At the DFT-HSE06 level, F on O's site in amorphous Ga-Zn oxide (Ga:Zn = 2:1) (remark: a learned potential made the glass; not checked against measurements) shows a standard deviation over sites of the Fermi level, counted upwards from the conduction band minimum, at which the ion takes two electrons and parts into a neutral O vacancy and a distant ion (charge +1) of 0.21 eV.
According to HSE06 (relaxed in HSE06), F on O's site in amorphous InGaZnO4 of low density (5.53 g/cm³) (remark: a learned potential made the glass; not checked against measurements; some of the neutral vacancies are shallow in r2SCAN, and may ionise in a larger cell) has a standard deviation over sites of the Fermi level, counted upwards from the conduction band minimum, at which the ion takes two electrons and parts into a neutral O vacancy and a distant ion (charge +1) of 0.19 eV.
At the DFT-r2SCAN level, Cl_O in amorphous In-Ga-Zn-O (In:Ga:Zn = 5:1:3) (remark: a learned potential made the glass; not checked against measurements; the sites that gave a value needn't be typical; some of the neutral vacancies are shallow in r2SCAN, and may ionise in a larger cell) shows a standard deviation over sites of the Fermi level, counted upwards from the conduction band minimum, at which the ion takes two electrons and parts into a neutral O vacancy and a distant ion (charge +1) of 0.37 eV.
At the DFT-r2SCAN level, the chlorine-on-oxygen substitutional defect in Ga2O3 (amorphous) (remark: a learned potential made the glass; not checked against measurements) shows a standard deviation over sites of the Fermi level, counted upwards from the conduction band minimum, at which the ion takes two electrons and parts into a neutral O vacancy and a distant ion (charge +1) of 0.19 eV.
According to DFT-r2SCAN, substitutional F on the O site in amorphous In-Zn-O (In:Zn = 1:5) (remark: a learned potential made the glass; not checked against measurements; the sites that gave a value needn't be typical; some of the neutral vacancies are shallow in r2SCAN, and may ionise in a larger cell) has a standard deviation over sites of the Fermi level, counted upwards from the conduction band minimum, at which the ion takes two electrons and parts into a neutral O vacancy and a distant ion (charge +1) of 0.23 eV.
According to DFT-r2SCAN, Cl_O in amorphous In-Ga-Zn-O (In:Ga:Zn = 1:4:1) (remark: a learned potential made the glass; not checked against measurements; the sites that gave a value needn't be typical; some of the neutral vacancies are shallow in r2SCAN, and may ionise in a larger cell) has a standard deviation over sites of the Fermi level, counted upwards from the conduction band minimum, at which the ion takes two electrons and parts into a neutral O vacancy and a distant ion (charge +1) of 0.22 eV.